(11-20) slab in vacuum with 10 cation layers cleaved from bulk wurtzite GaN (space group P6_3mc), with 1 NH3 taken up on each face per 29 Å² cell by r2SCAN+rVV10 (remark: not checked against measurements) → bulk-referenced out-of-plane strain between cation planes 1 and 2 (labeled from the surface, two-face average) -6.0 %, bulk-referenced out-of-plane strain between cation planes 2 and 3 (labeled from the surface, two-face average) 1.4 %, bulk-referenced out-of-plane strain between cation planes 3 and 4 (labeled from the surface, two-face average) -0.5 %, bulk-referenced out-of-plane strain between cation planes 4 and 5 (labeled from the surface, two-face average) 0.0 %, bulk-referenced out-of-plane strain between cation planes 5 and 6 (labeled from the surface, two-face average) -0.2 %
polar orthorhombic (Pca21) ZrO2 with La on 12.5% of the cation sites and compensating vacancies on 3.12% of the O sites, with the dopants filling adjacent cation planes in turn, normal to the polar phase's a axis, stress-free, Zr28La4O62 cell, uniform polarization reversal with oxygen crossing the cation planes, through Pbcm by PBEsol (remark: the same calculation in r2SCAN+rVV10 missed its lab check; a more distorted form of the stress-free polar phase is lower; includes an atom's hop to another site; real films switch at far lower fields) → intrinsic coercive field from the maximum slope of the switching path, forward 17.8 MV/cm, theoretical intrinsic coercivity from the steepest slope of the polarization-reversal path, backward 13.7 MV/cm
vacuum-separated HfO2 (101) slab containing 8 cation planes and constructed from the non-centrosymmetric orthorhombic structure (space group Pca2_1), polar axis c, with 1 HF taken up on each face per 36 Å² cell by r2SCAN+rVV10 (remark: not checked against measurements) → effective coordination number (ECN) in cation layer 1, counting from the positively polarised face 5.8, effective coordination number (ECN) in cation layer 2, counting from the positively polarised face 6.4, effective coordination number (ECN) in cation layer 3, counting from the positively polarised face 6.7, effective coordination number (ECN) in cation layer 4, counting from the positively polarised face 6.5, effective coordination number (ECN) in cation layer 5, counting from the positively polarised face 6.4, effective coordination number (ECN) in cation layer 6, counting from the positively polarised face 6.5
dissociative attachment of a free electron to SiHClI (gas phase, products SiClI⁻ and H) by CCSD(T)//ωB97X-D3(BJ) (remark: not checked against measurements) → 0 K thermochemical threshold energy 0.54 eV
bare (110) face of tungsten, reaction Hf(MeCp)2Me(OMe) → C14H19HfO* + H* (by C-H scission; Hf(MeCp)2Me(OMe) = methoxo(methyl)bis(methylcyclopentadienyl)hafnium) at a full inhibitor layer of aniline (bound by aniline → C6H6N* + ½ H2; 2.0 per nm²), 1.48 nm² cell by r2SCAN+rVV10 → TS bond length of the reacting C–H pair 1.60 Å, TS bond length of the reacting H–W pair 1.85 Å, TS bond length of the reacting C–W pair 2.32 Å
diamond cubic Si [Fd-3m], interstitial As, net spin 0 μB at charge +1 and 1 μB at charge 0 by DD-r2SCAN → ε(+1/0) − Ev 0.29 eV, Ec − ε(+1/0) 0.86 eV
the gas-phase protolysis Al(CH3CH(CH3)O)(CH3)2 + HCOOH → Al(CH3CH(CH3)O)(HCOO)(CH3) + CH4 by ωB97X-D3(BJ) → first reactant's reacting Al–C bond length 1.95 Å, Al–C Mayer bond order in the first reactant (reacting bond) 1.08, Hirshfeld atomic charge on aluminum in reactant 1 0.61 e, length of the reacting H–O bond in the second reactant 0.97 Å, H-O Mayer BO (reacting bond, reactant 2) 0.95
bare (110) face of molybdenum, MoCl5 adsorbed on a full inhibitor layer of benzaldehyde (bound by benzaldehyde → C7H5O* + ½ H2; 2.0 per nm²), 1.54 nm² cell, gas at 10 Pa by transition-state theory on rev-vdW-DF2//r2SCAN+rVV10 (remark: not checked against measurements; with estimated vibrations) → log10(θ) at adsorption-desorption equilibrium for the intact molecule, 400 °C, reactions ignored 0.0
wurtzite AlN, point defect Ge_N, in its lowest form at each charge by HSE06 (remark: not checked against measurements) → ΔEf (q = -1, EF = E_VBM) at a hydrostatic volume change ΔV/V0 = -1.5% 400 meV, ΔEf (q = -1, EF = E_VBM) at a hydrostatic volume change ΔV/V0 = +1.5% -395 meV, strain-induced shift in formation energy under -2% in-plane biaxial strain on (001), q = -1, EF = E_VBM 983 meV, strain-induced shift in formation energy under +2% in-plane biaxial strain on (001), q = -1, EF = E_VBM -1016 meV, formation enthalpy change of the defect in charge state -1 with uniaxial loading along [100] to -1% strain, preferred orientation, Fermi energy at the valence-band edge 178 meV, formation enthalpy change of the defect in charge state -1 with uniaxial loading along [100] to +1% strain, preferred orientation, Fermi energy at the valence-band edge -186 meV
hydroxylated wurtzite ZnO(0001) with 5.6 bridging OH per nm², in which 3.7 OH per nm² have been swapped for F, removal of one surface atom as ZnF2(g), 1.08 nm² cell by rev-vdW-DF2//r2SCAN+rVV10 (remark: not checked against measurements; an upper bound; the polar slab has an unscreened field) → energy of removal at the most favourable site found, using surface ligands where any are needed 3.63 eV
a shorted capacitor of polar (Pca21) Hf0.5Zr0.5O2 (001) between Mo(110) electrodes, 8 cation planes thick, ordered alloy, bcc Mo strained to fit the film, abrupt single-domain model, polarization counted from cubic fluorite, with 1/2 O added and 1/2 H added for each outermost cation at its top interface, polarized toward the top interface by LDA on r2SCAN+rVV10 geometries (remark: the same calculation in HSE06 missed its lab check) → Schottky barrier for electrons ΦBn (P away from the contact) 1.31 eV, φBn at the interface where P points from the film into the electrode 1.22 eV, hole barrier height for polarization directed away from the interface 2.68 eV, hole Schottky barrier height with polarization pointing toward the interface 2.77 eV
SiO2/GaN (polar faces), Ga atom (bonded to 1 H at 1.54 Å and 3 O at 1.81 to 1.87 Å; bonded to the added H; 2.8 Å into the amorphous SiO2 from the interface at the N face (000-1) of GaN) at interstitial H (charge -1; 4.0 Å into the amorphous SiO2 from the interface at the N face (000-1) of GaN) in a stack by HSE06 (remark: one small model of the interface; atoms move off their sites) → q_Ga (IAO, ground state) 0.91 e
gaseous SnMe2(dmp), name: (3-dimethylaminopropyl)dimethyltin by ωB97M-V//ωB97X-D3(BJ) (remark: not checked against measurements) → ionization energy (adiabatic) 4.43 eV
bare (111) face of platinum, reaction Ru(tmm)(CO)3 → Ru(tmm)(CO)2* + CO* (Ru(tmm)(CO)3 = tricarbonyl(trimethylenemethane)ruthenium) at a full inhibitor layer of (dimethylamino)trimethylsilane (bound by SiMe3(NMe2) → SiC5H14N* + ½ H2; 1.8 per nm²), 1.67 nm² cell by r2SCAN+rVV10 (remark: not checked against measurements; the inhibitors move aside, over an unknown barrier; the top may be a constrained point on the way into the layer) → apparent barrier (transition state vs. separated reactants) 0.26 eV, TS energy on the inhibited surface relative to that on the uninhibited surface, each at its best site 3.96 eV
reaction TiNF* + H* → TiN* + HF* on N/Ti-terminated TiN(100) by harmonic transition-state theory on optB88-vdW//rev-vdW-DF2 (remark: the same calculation in rev-vdW-DF2 missed its lab check on barriers; freeing the products takes more than this barrier; a reactant or product has no intact minimum) → log10 of the forward rate constant in site⁻¹ s⁻¹ at 200 °C and unit coverages -9.7, log10 of the forward rate constant in site⁻¹ s⁻¹ at 300 °C and unit coverages -5.8, log10 of the forward rate constant in site⁻¹ s⁻¹ at 400 °C and unit coverages -3.0
amorphous SiO2 with 4.1 OH/nm², reaction OH* + APTES → C9H22NO3Si* + H2O (APTES = (3-aminopropyl)triethoxysilane), 1.45 nm² cell by r2SCAN+rVV10 (remark: one patch of a glass that a learned potential made; the slab has a lower form) → H–O separation at the saddle point for the bond that forms 1.20 Å, Si–N separation at the saddle point for the bond that forms 1.80 Å, dTS(N–H) of the bond cleaved in the reaction 1.30 Å, dTS(Si–O) of the bond cleaved in the reaction 2.06 Å, lower bound on the magnitude of the imaginary vibrational frequency at the transition state 1038 1/cm
a-Ga-Zn-O (cation ratio Ga:Zn = 1:2), O atom (bonded to 1 Ga and 2 Zn at 1.85 to 1.98 Å), defect-free, quenched sample 2 by r2SCAN with semicore states (remark: such values missed their lab check; a learned potential made the glass) → ¹⁷O quadrupole coupling C_Q (eQV_zz/h) 4.84 MHz
wurtzite ZnO with Mg on 16.7% of the cation sites, (0001) film at 0% biaxial strain, one quasi-random Zn40Mg8O48 cell by r2SCAN+rVV10 → Q_Bader(Zn), mean 1.28 e, Q_Bader(Mg), mean 1.74 e, Q_Bader(O), mean -1.36 e
gas-phase dissociative electron attachment e⁻ + TaCl4(SMe) → TaCl3(SMe)⁻ + Cl by ωB97M-V//ωB97X-D3(BJ) (remark: not checked against measurements) → 0 K thermochemical threshold energy 1.92 eV
In2O3 in the amorphous phase, O atom (of a hydroxyl; neighbours In at 2.17 Å (which has 6 O), In at 2.37 Å (6 O), In at 2.45 Å (5 O); H at 0.976 Å; 0.98 Å from the defect) at an O vacancy holding two H (charge +2; as one H on metal and a hydroxyl; the missing O was bonded to 4 In; nearest metals In at 2.0 Å, In at 2.3 Å, In at 2.4 Å, In at 3.0 Å and In at 3.7 Å) by HSE06 ΔSCF on r2SCAN geometries (remark: a learned potential made the glass; without the cell's charged background, about 0.2 eV higher per unit of positive charge) → EB(O 1s) − ⟨EB(O 1s, defect-free film)⟩ 1.75 eV
ZrCuSn [Pnma], r2SCAN structure, axes b < a < c by LAK → specific Sharvin conductance, (001) plane 0.268 ×10¹⁵ S/m², specific Sharvin conductance, (100) plane 0.424 ×10¹⁵ S/m², specific Sharvin conductance, (010) plane 0.296 ×10¹⁵ S/m², specific Sharvin conductance, (110) plane 0.347 ×10¹⁵ S/m², specific Sharvin conductance, (101) plane 0.396 ×10¹⁵ S/m², specific Sharvin conductance, (011) plane 0.293 ×10¹⁵ S/m²
gaseous AuMe2, name: dimethylgold by ωB97M-V without VV10//ωB97X-D3(BJ) → dipole moment 0.14 D
wurtzite GaN doped with 8.33% Er on the cation sites, stress-free, one quasi-random Ga44Er4N48 cell by r2SCAN+rVV10 → Q_Bader(Ga), mean 1.65 e, Q_Bader(Er), mean 1.93 e, Q_Bader(N), mean -1.68 e
amorphous WO3 surface bearing 4.1 OH groups per square nanometer, a model of the native oxide on W metal, MoOCl4 adsorbed, 1.46 nm² cell by optB88-vdW//r2SCAN+rVV10 (remark: not checked against measurements; one patch of a glass that a learned potential made) → ΔE_ads for the molecularly adsorbed state (negative = stable) -1.02 eV
cubic O3Y2, point defect Vac_O, net spin 0 μB at charge +2 and 1 μB at charge +1 by HSE06 (remark: such values missed their lab check) → full width at half maximum of the emission band at 0 K for electron capture at charge +2 0.50 eV
clean tungsten (110) versus OH-terminated amorphous SiO2 (4.1 OH/nm²), initial uptake of HfCl4 after the inhibitor acetic acid (100 Pa; a layer with a one-molecule gap in each cell wherever it stays), precursor at 10 Pa by transition-state theory on r2SCAN+rVV10 (no better than guessing on published processes) (remark: this method missed its lab check on sticking probabilities; first steps on ideal surfaces, not a film's selectivity; one patch of a glass that a learned potential made; the limits are for a further step that takes 1 s or no time; the slab has a lower form; this approach missed its lab check on selectivity; uptake on SiO2 may be too low; uptake on W(110) may be too low) → lower limit of log10 of the uptake-rate ratio W(110)/SiO2 at 150 °C -23.1, lower limit of log10 of the uptake-rate ratio W(110)/SiO2 at 250 °C -22.0, upper limit of log10 of the uptake rate on W(110) over that on SiO2 at 150 °C -13.7, upper limit of log10 of the uptake rate on W(110) over that on SiO2 at 250 °C -11.9
gas-phase reaction IrCl(CO)2 + NH3 → Ir(NH2)(CO)2 + HCl by CCSD(T)//PBE0-D3(BJ) (remark: not checked against measurements; the saddle lies below the separated products; a lower saddle may have been missed; the barrier from the reactants' complex may be much higher) → enthalpy of activation at 298 K (one step, relative to separated reactants) 47.0 kJ/mol
wet-etch reaction in which aqueous H2F3⁻ breaks the Ge-Ge bond of germanium modeled as a GeH2(GeH3)-GeH3 cluster, 3 further explicit waters, etchant at 1 mol/L, direct path with no adduct by PBE0-D3(BJ)/SMD//B3LYP-D4 (remark: this method missed its lab check) → Gibbs free energy of the reactant complex relative to the separated reactants at 25 °C 29.0 kJ/mol, relative free energy of the TS (Ge-F formation, Ge-Ge cleavage and 3 H transfers, separated reactants = 0, 25 °C) 155.6 kJ/mol, Gibbs free energy change from the separated reactants to the product complex at 25 °C 55.4 kJ/mol
amorphous InGaZnO4 of low density (5.24 g/cm³), 9 non-hydroxyl O atoms (those within 4 Å of the defect) at interstitial H (charge -1; as a hydroxyl; nearest metals Zn at 2.5 Å, Ga at 2.5 Å, In at 2.6 Å, In at 2.7 Å and Zn at 3.0 Å) by r2SCAN (remark: not checked against measurements; a learned potential made the glass; metals trap two of the electrons, and in HSE06 such forms are almost never as stable as charge +1; includes a lasting rearrangement of the glass; without the cell's charged background, about 0.2 eV higher per unit of positive charge) → average initial-state O 1s core-level binding energy shift relative to the same atoms in the defect-free structure -0.01 eV
clean (2×1)-reconstructed Ge0.875Sn0.125(001) under −1.9% epitaxial strain, matched to Ge, reaction BH3(g) → BH2* + H* (dissociative adsorption) at the two atoms of one dimer (bare Ge and bare Ge), 2.56 nm² cell by r2SCAN+rVV10 (remark: not checked against measurements; one random arrangement of the alloy) → adsorption energy before reaction, E(adsorbed) − E(separated) -1.46 eV
cubic SiC (3C, F-43m) with 6.25% of the carbon atoms replaced by tellurium (3.0×10²¹ cm⁻³), periodic array of neutral dopants, at the undoped r2SCAN lattice, no spin-orbit coupling by HSE06 on r2SCAN geometries (remark: not checked against measurements) → band-unfolding weight on the Fermi surface 69 %, proportion of the band's wavefunction weight on Te sites at E = EF 7.7 %, Fermi-surface band character from the original atom on the dopant site, before substitution 1.4 %
amorphous In-Ga-Zn-O (In:Ga:Zn = 1:1:2), In atom (neighbours O at 2.07, 2.12, 2.12, 2.18 and 2.18 Å; nearest metal Zn at 2.91 Å; 4.66 Å from the defect) at an O vacancy holding one H (charge 0; as H on metal; the missing O was bonded to 1 Ga and 3 Zn; nearest metals Zn at 1.8 Å, Ga at 1.8 Å, Zn at 2.9 Å, Zn at 3.4 Å and Zn at 3.4 Å) by r2SCAN (remark: not checked against measurements; a learned potential made the glass; this method's Ga and In couplings were 30 to 70% too small in two measured radicals; the isotropic part lacks core polarization; this form is never the stable one in HSE06) → a_iso(¹¹⁵In) 49.8 MHz, principal value of A(¹¹⁵In) with the smallest magnitude 47.1 MHz, A_mid(¹¹⁵In) (hyperfine principal value of intermediate magnitude) 47.8 MHz, strongest principal hyperfine coupling to the indium-115 nucleus 54.6 MHz